DFT results

Q: What does r2SCAN+rVV10 give for Ni_6 cluster adsorbed on a freestanding MoS2 monolayer with a top-side S vacancy concentration of 1/16 (lowest form found, unreacted with the surface) (remark: this method missed its lab check)?
A: The E_form per atom (vs. bulk metal) is 1.18 eV and the mean adsorption energy per atom relative to free atoms (positive = exothermic) is 3.66 eV.

Q: What does r2SCAN ΔSCF on r2SCAN+rVV10 geometries give for a Cl atom (bonded to Ta, and to Ga of the surface) of intact adsorbed TaCl5 on bare amorphous InGaZnO4 substrate (coverage 0.86 per nm²) (remark: its lab check passed, but had no case like this; one small patch, and a learned potential made the glass; partly dissociated, with a bond stretched by over 18%; a bond of the surface opens)?
A: The chlorine 2p3/2 ionisation energy referred to the adsorbate-free surface's vacuum level after calibration against a single measured line is 205.45 eV.

Q: What does optB88-vdW//rev-vdW-DF2 give for scission of surface-bound SiF2(CH3)2 into surface-bound SiF2CH3 and CH3 on Ru(0001) (remark: not checked against measurements)?
A: The ΔE_rxn (species adsorbed separately) is -0.60 eV.

Q: What does hybrid DFT (HSE06) give for Ta(Ga) in wurtzite GaN (net spin 0 μB at charge +2 and 1 μB at charge +1) (remark: such values missed their lab check)?
A: The E(q = +2, Req of q = +1) − E(q = +2, Req of q = +2) is 0.68 eV, the Huang–Rhys factor in charge state +2, starting from the geometry of charge state +1 is 16, the effective phonon energy at charge +2, +2/+1 configuration coordinate is 38 meV, the effective phonon energy at charge +1, +2/+1 configuration coordinate is 35 meV and the FWHM at 0 K of the luminescence from hole capture by a centre of charge +1 is 0.43 eV.

Q: What does DFT (LDA) give for a 5-layer stack of WSe2 in AbA CaC BcB CaC AbA stacking (sites lettered from the bottom, anions in capitals) (remark: not checked against measurements)?
A: The vertical distance between the adjacent surface atomic planes of layers 1 and 2, counted from the bottom is 3.079 angstrom, the vertical distance between the adjacent surface atomic planes of layers 2 and 3, counted from the bottom is 3.088 angstrom, the vertical distance between the adjacent surface atomic planes of layers 3 and 4, counted from the bottom is 3.088 angstrom and the vertical distance between the adjacent surface atomic planes of layers 4 and 5, counted from the bottom is 3.079 angstrom.

Q: What does r2SCAN-D4//PBE0-D3(BJ) give for the gas-phase reaction InMe2Cl + NH3 → InMeCl(NH2) + CH4 (remark: not checked against measurements)?
A: The ΔH(298 K) of reaction is -33.0 kJ mol⁻¹.

Task: estimate the r2SCAN+rVV10 result for Pb-doped tetragonal (P42/nmc) HfO2 with Pb on 6.25% of cation sites and compensating vacancies on 3.12% of O sites (stress-free, one quasi-random Hf30Pb2O62 cell) (remark: not checked against measurements; the tetragonal cell is distorted, and is tetragonal only on average).
Answer: mean high-frequency relative permittivity 4.81

Task: estimate the r2SCAN+rVV10 result for the reaction Ta(NMe2)5 → Ta(NMe2)4* + NMe2* (Ta(NMe2)5 = pentakis(dimethylamido)tantalum) at a full inhibitor layer of acetylacetone (enol) (bound by Hacac → C5H7O2* + ½ H2; 2.7 per nm²), less one molecule per cell, on clean (111) surface of copper (1.48 nm² cell) (remark: an unconfirmed saddle; the inhibitors move aside, over an unknown barrier).
Answer: atoms-in-molecules (AIM) charge of the reacting Cu atom at the transition state 0.10 e, atoms-in-molecules (AIM) charge of the reacting Ta atom at the transition state 2.46 e and atoms-in-molecules (AIM) charge of the reacting N atom at the transition state -1.16 e

Q: What does r2SCAN+rVV10//rev-vdW-DF2 give for SiH3N(CH3)2 on a C54 TiSi2(131) surface terminated by both Si and Ti atoms (indexed with a < b < c) (remark: the same calculation in rev-vdW-DF2 missed its lab check; some starts fell apart, so it may be short-lived)?
A: The adsorption energy E_ads (negative = bound) is -1.94 eV and the ΔE_form (ref. CH4(g), NH3(g), SiH4(g), H2(g)) is -0.09 eV.

Q: What does ωB97M-V/SMD//B3LYP-D4 with no outer waters give for [HfF2(OH)2(H2O)2] (solvent: water) (distorted octahedral, singlet)?
A: The ε_HOMO is -11.146 eV, the LUMO energy (may be a diffuse state) is 0.607 eV, the ΔG_solv (implicit solvent) is -159.9 kJ mol⁻¹ and the electric dipole moment is 12.24 D.

Q: What does DFT (r2SCAN) give for an In atom (bonded to 6 O; 3.69 Å from the defect) at interstitial H (charge -1; as a hydroxyl; nearest metals In at 2.7 Å, In at 2.9 Å, In at 2.9 Å, In at 3.0 Å and In at 3.2 Å) in amorphous form of In2O3 (remark: not checked against measurements; a learned potential made the glass; the structure isn't a minimum in HSE06; it may ionize in a larger cell; metals trap two of the electrons, and in HSE06 such forms are almost never as stable as charge +1; includes a lasting rearrangement of the glass; without the cell's charged background, about 0.2 eV higher per unit of positive charge; with the core hole its sign may differ)?
A: The initial-state In 1s binding energy relative to the average for indium in the defect-free film is -0.47 eV and the In 1s BE shift (initial state only, same atom, defective minus pristine) is -0.33 eV.

Task: estimate the DFT (r2SCAN) result for an In atom (with a share of the trapped electrons; neighbours O at 2.14, 2.17 and 2.18 Å; nearest metal In at 3.07 Å; 1.49 Å from the defect) at an O vacancy (charge 0; the missing O was bonded to 4 In; nearest metals In at 1.5 Å, In at 2.1 Å, In at 2.2 Å, In at 2.6 Å and Zn at 3.7 Å) in amorphous multicomponent oxide with In, Ga and Zn cations in a mole ratio of 5:1:6 (remark: a learned potential made the glass).
Answer: excess s-electron population in the atomic sphere over that of the same atom in the absence of the defect 0.14

Task: estimate the B2GP-PLYP-D3(BJ)//ωB97X-D3(BJ) result for the gas-phase dissociative ionization e⁻ + MoFCl4 → MoFCl3 + Cl⁺ + 2 e⁻ (remark: not checked against measurements).
Answer: minimum energy thermochemically required for the reaction at 0 K 15.09 eV

Q: What does transition-state theory on ωB97M-V//PBE0-D3(BJ) give for the gas-phase reaction Zn(iPr)2 → ZnH(iPr) + propene (remark: not checked against measurements)?
A: The log10 k_uni (s⁻¹) in the high-pressure limit at 200 °C is -7.6, the log10 k_uni (s⁻¹) in the high-pressure limit at 300 °C is -3.9 and the log10 k_uni (s⁻¹) in the high-pressure limit at 400 °C is -1.3.

Q: What does optB88-vdW//rev-vdW-DF2 give for the reaction SiCl2SiCl3* → SiCl3* + SiCl2* on Si-terminated tetragonal MoSi2(112) precovered with 7.3 N per nm² (1.24 nm² cell) (remark: not checked against measurements; the surface itself rearranges; the layer rearranges into a lower form than its reference; the layer has a lower arrangement that the search missed; may include a further rebuilding of the surface)?
A: The ΔE_rxn (species adsorbed separately) is -0.07 eV.

Q: What does PBE0-D3(BJ)//ωB97X-D3(BJ) give for the removal of one hydrogen atom from an isolated BaH2 molecule to leave BaH (remark: not checked against measurements)?
A: The bond dissociation energy at 0 K is 2.32 eV.